Computed values

| Compound | Space group | Case | Method | Remark | Result |
|---|---|---|---|---|---|
| tetragonal CoGaGe (100) | P4/nmm | 3.9 Å film | HSE | doubtful | net moment 0.47 μB per atom |
| orthorhombic Ta4V2MnCo5 | Amm2 | - | SevenNet-0 (machine-learned potential) | - | transverse speed of sound in a polycrystal 1.958 km/s; elastic Debye temperature 277.6 K |
| ZrPt8 | I4/mmm | - | EAM (force field) | - | volume 16.0 Å³ per atom |
| tetragonal In3Sn | P4/mmm | - | r²SCAN | - | lattice constant a 4.762 Å; lattice constant c 4.689 Å |